Calculated properties

otherwise H-covered Si(001)-2×1, reaction GeH4(g) → GeH3* + H* (dissociative adsorption) at neighbouring atoms of two dimers in one row (bare Si and bare Si), 2.36 nm² cell by transition-state theory on HSE06-D3(BJ)//r²SCAN+rVV10 (remark: r2SCAN+rVV10 missed its lab check on barriers; the saddle may be that of another motion) → log10 r (r in s⁻¹ per free site), from the gas phase at 1 Torr and 400 °C 4.1, log10 r (r in s⁻¹ per free site), from the gas phase at 1 Torr and 600 °C 3.9, log10 r (r in s⁻¹ per free site), from the gas phase at 1 Torr and 800 °C 3.8, log10 r (r in s⁻¹ per free site), from the gas phase at 1 Torr and 1000 °C 3.8